PET-OMAD-S (machine-learned potential) run on PdNiGe2 [P21/m], +3% biaxial strain in the (001) plane finished: average volume per atom = 14.8 A^3/atom
r2SCAN run on tetragonal SrPd2Ga2 [I4/mmm, #139] finished: ρ = 7.236 g/cm³, average nearest-neighbor distance = 2.697 angstrom, lattice parameter along the a axis = 4.433 angstrom, c = 10.27 angstrom, Ga-site bond length averaged over the 5 nearest neighbours = 2.564 angstrom
LAK run on orthorhombic Ga5N2As3 [Imm2, #44] (remark: doubtful: it includes the strain energy of another functional's geometry) finished: formation energy per atom = -0.29 eV per atom
PBEsol run on monoclinic Y2SiGeO7 [Cm, #8], -3% uniaxial deformation along [010] finished: average volume per atom = 13.3 A^3/atom